Calculated properties

DFT-r2SCAN run on BeAlSiO3N in P21/m finished: ρ_calc = 3.02 g/cm³, E_compound − E_competing phases = 40 meV per atom, E_coh = 6.28 eV per atom
DFT-HSE06 run on Li2BeSiS4 in I-42m finished: magnetic moment = 0.00 μB/atom
DFT-r2SCAN run on calcium indium nitride (CaIn2N2) in R-3m, No. 166 finished: enthalpy of formation = -0.57 eV per atom
r2SCAN+D4 run on 2H-S2W in P63/mmc, No. 194 finished: compression modulus = 58 GPa [expt.: bulk modulus = 61 GPa]
r2SCAN+rVV10 run on Rb2Te2 in P-62m finished: shear modulus of elasticity = 7 GPa, modulus of elasticity = 17 GPa
Boltzmann equation in the hybrid HSE06 run on CuBe2BSe4 in I-42m, temperature: 300 finished: HSE06 lattice thermal conductivity κ_lat at 300 K, averaged over x, y and z = 18.3 W/(m·K), min. principal κ_L (300 K, BTE, HSE06) = 18.08 W/(m·K), κ_L anisotropy (max/min) at 300 K from the HSE06 phonon BTE = 1.04, mean relative phonon linewidth at 300 K (BTE, HSE06) = 0.62 %, relative coherence contribution to the lattice thermal conductivity at 300 K (BTE, HSE06) = 0.62 %
DFT-r2SCAN run on iron aluminum nitride (FeAl4N5) in I-4, No. 82, temperature: 300 finished: proportion of heat-carrying phonon scattering due to four-phonon interactions in an r2SCAN BTE calculation at 300 K = 1.9 %, phonon mean free path at 50% cumulative lattice thermal conductivity at 300 K (BTE, r2SCAN) = 306.5 nm
DFT-r2SCAN run on calcium nickel oxide (CaNi2O4) in Pbcm, No. 57 finished: enthalpy of formation = -1.70 eV per atom